formula	symmetry	case	method	remark	bulk elastic modulus [GPa]
CuCd₆	R-3	-	HSE06	-	49
GaCdPSe	R3m	-	PET-OMat-S (machine-learned potential)	-	56
PuGe	Pnma	-	MACE-MPA-0 (machine-learned potential)	doubtful: it relaxed to a cell whose proportions differ from the given one's by over 8%	73
VS2H	R3m	-	LDA	-	61
Rh₂MgS₄	Fd-3m	keeping the MnRh₂S₄ lattice	r2SCAN	-	123
Li₂CdSiTe₄	I-42m	-	PBEsol	-	30
V6WSi	Pm-3	-	r2SCAN	-	209
AuNiNb₆	Pm-3	-	HSE06	-	195